First-principles data

We ran DFT (PBEsol) on CsCl-type TlI in Pm-3m and found that its mean electron mass is 0.28 electron masses.
We ran DFT (PBEsol) on InAl2PAs2 in I-4m2 and found that its mean electron mass is 0.11 electron masses.
When SiC in P3m1 (+1% [0001] uniaxial strain) is calculated with DFT (PBE), the mean electron mass is 0.35 electron masses. Experiment gives unstrained SiC (α, wurtzite, P63mc) an electron mass of 0.6 m_e.
We ran DFT (PBE) on Sc3GaAl2N6 in Cm (+2.25% shear, axes [100] and [001]) and found that its mean electron mass is 1.11 electron masses.
We ran r2SCAN meta-GGA on cubic PbTiO3 in Pm-3m (remark: doubtful) and found that its mean electron mass is 0.71 electron masses.
When MgCd2Te3 in P3m1 (+2.4% [11-20] uniaxial strain) is calculated with WC, the mean electron mass is 0.09 electron masses.
When Sc2CaHfO6 in R3 is calculated with DFT (PBE), the mean electron mass is 2.33 electron masses.
We ran DFT (PBE) on SrPbZr2O6 in I-42m (+1.5% equibiaxial strain in (001)) (remark: doubtful) and found that its mean electron mass is 0.50 electron masses.